First-principles data

rhombohedral Ba2LaNbO6 in R-3, #148, (0001) in-plane biaxial strain of +1.6%, no out-of-plane cell relaxation | HISS+SOC | calculated Eg (direct) 5.339 eV